DFT results

Compound	System	Method	Remark	Binding energy E_b of the zirconium 3d5/2 level with respect to the vacuum level of the surface without adsorbates (calibrated to one measured line) [eV]
clean monoclinic ZrO2(-111) surface	surface Zr atom (bonded to 6 O, and to Cl of the adsorbate; 0.8 Å below the adsorbate-free surface's top heavy atom; one of 2 alike) beside reacted SiMe3Cl (split into C3H9Si (on O) and Cl (on Zr)), surface coverage 0.75 nm⁻²	HSE06 ΔSCF on r²SCAN+rVV10 geometries	its lab check passed, but had no case like this; its calibration, in a metal, may not carry over; other products may be lower; less sure for a transition metal in a compound	186.72